Computed values

Crystal  Space group  System  Functional  Theoretical min. direct gap [eV]
Zn₂HgBeTe₄  I4̄, tetragonal  -  HSE  1.913
Mg4ZnO5  R-3m  at 3 GPa  DD-PBE0  6.613
Cs2Sr2PBi  P4mm  -1.5% biaxial strain in the (100) plane  HSE12  1.760
CaO₂  Pa3̄, cubic  -  DD-PBE0  7.427
Sb₂Se₂Te  R3̄m, rhombohedral  under uniaxial strain of -2% in the [0001] direction  HSE06+D3(BJ)  0.456
WTa₂HfO₁₀  P4mm, tetragonal  applied [110]–[001] shear of +5.4%  DD-RSH-CAM  4.567
In2GaAlAs4  I-4  on the lattice of In2GaAlP4  r2SCAN0  2.786
SrSeO₄  I4₁/a, tetragonal  under biaxial strain of -1.5% in the (001) plane  GGA-PBEsol  3.794